compound, symmetry, theory, result
CaLaMg2Ni, "P4/mmm, no. 123", r2SCAN meta-GGA, ρλ along the worst axis 29.8 ×10⁻¹⁶ Ω m²
Ag4InAl2, "P3m1, no. 156", r2SCAN meta-GGA, ρλ along the worst axis 19.3 ×10⁻¹⁶ Ω m²
Zr2Ni2Bi, "P4/mbm, no. 127", r2SCAN meta-GGA, ρλ along the worst axis 35.7 ×10⁻¹⁶ Ω m²
Ag8InGa4, "C2/m, no. 12", r2SCAN meta-GGA, ρλ along the worst axis 14.8 ×10⁻¹⁶ Ω m²
Ca2RhIr3As4, P-4m2, r2SCAN meta-GGA, ρλ along the worst axis 95.0 ×10⁻¹⁶ Ω m²
Nb3VRu, "C2/m, no. 12", r2SCAN meta-GGA, ρλ along the worst axis 15.6 ×10⁻¹⁶ Ω m²
YPt2Si2, P4/nmm, r2SCAN meta-GGA, ρλ along the worst axis 20.2 ×10⁻¹⁶ Ω m²
WFe4Al5, "P4/mmm, no. 123", r2SCAN meta-GGA, ρλ along the worst axis 27.7 ×10⁻¹⁶ Ω m²
MgCrPd14, "P4/mmm, no. 123", r2SCAN meta-GGA, ρλ along the worst axis 9.63 ×10⁻¹⁶ Ω m²; degree of transport spin polarisation 4 %
MgNiSi, "P4/nmm, no. 129", r2SCAN meta-GGA, ρλ along the worst axis 11.9 ×10⁻¹⁶ Ω m²
La2Pd4AuP3, "P-4m2, no. 115", r2SCAN meta-GGA, ρλ along the worst axis 32.2 ×10⁻¹⁶ Ω m²
Y4MgPd5, P4/mmm, r2SCAN meta-GGA, ρλ along the worst axis 15.5 ×10⁻¹⁶ Ω m²
Sr2Pt4SnBi3, "P-4m2, no. 115", r²SCAN+rVV10, ρλ along the worst axis 40.2 ×10⁻¹⁶ Ω m²
RbMnTc2O8, "P-3, no. 147", r2SCAN meta-GGA, ρλ along the worst axis 136 ×10⁻¹⁶ Ω m²; degree of transport spin polarisation -100 %
Ba2RhIn, "Cm, no. 8", r²SCAN+rVV10, ρλ along the worst axis 31.6 ×10⁻¹⁶ Ω m²; degree of transport spin polarisation -1 %
SrYNi2Ge4, "Amm2, no. 38", r2SCAN meta-GGA, ρλ along the worst axis 29.1 ×10⁻¹⁶ Ω m²
YbPd2As2, "I4/mmm, no. 139", r2SCAN meta-GGA, ρλ along the worst axis 16.9 ×10⁻¹⁶ Ω m²
Mn2Co3Ga, "Cmmm, no. 65", r2SCAN meta-GGA, ρλ along the worst axis 265 ×10⁻¹⁶ Ω m²
CaLaNi2As2, "P-3m1, no. 164", r2SCAN meta-GGA, ρλ along the worst axis 966 ×10⁻¹⁶ Ω m²
V3W3Al2, "R32, no. 155", r2SCAN meta-GGA, ρλ along the worst axis 18.9 ×10⁻¹⁶ Ω m²; degree of transport spin polarisation -35 %
La4InSbN, Cmcm, r²SCAN+rVV10, ρλ along the worst axis 49.2 ×10⁻¹⁶ Ω m²; degree of transport spin polarisation 3 %
La2Cu3Ge, "Fmmm, no. 69", r2SCAN meta-GGA, ρλ along the worst axis 27.3 ×10⁻¹⁶ Ω m²
Hf2ZrIrAu2Al3, Amm2, r2SCAN meta-GGA, ρλ along the worst axis 53.1 ×10⁻¹⁶ Ω m²
CaRhPtGa2, "I-4m2, no. 119", r2SCAN meta-GGA, ρλ along the worst axis 17.2 ×10⁻¹⁶ Ω m²
Sc12NiIn3, "P4/mmm, no. 123", r2SCAN meta-GGA, ρλ along the worst axis 33.0 ×10⁻¹⁶ Ω m²; degree of transport spin polarisation 2 %
In2Se (indium(I) selenide), "P-3m1, no. 164", r²SCAN+rVV10, ρλ along the worst axis 21.7 ×10⁻¹⁶ Ω m²
Hf2Ti2N3, "C2/m, no. 12", r2SCAN meta-GGA, ρλ along the worst axis 19.1 ×10⁻¹⁶ Ω m²
Ni5Si3, "Cmmm, no. 65", r2SCAN meta-GGA, ρλ along the worst axis 14.4 ×10⁻¹⁶ Ω m²
GeAs (germanium arsenide), "R3m, no. 160", r²SCAN+rVV10, ρλ along the worst axis 892 ×10⁻¹⁶ Ω m²
Sc3SiC, "Cmcm, no. 63", r2SCAN meta-GGA, ρλ along the worst axis 62.3 ×10⁻¹⁶ Ω m²; degree of transport spin polarisation 60 %
Ba2AlBiSb, "Pmmn, no. 59", r²SCAN+rVV10, ρλ along the worst axis 233 ×10⁻¹⁶ Ω m²; degree of transport spin polarisation -3 %
Sr6Pd3Ga, "P2_1/m, no. 11", r2SCAN meta-GGA, ρλ along the worst axis 78.4 ×10⁻¹⁶ Ω m²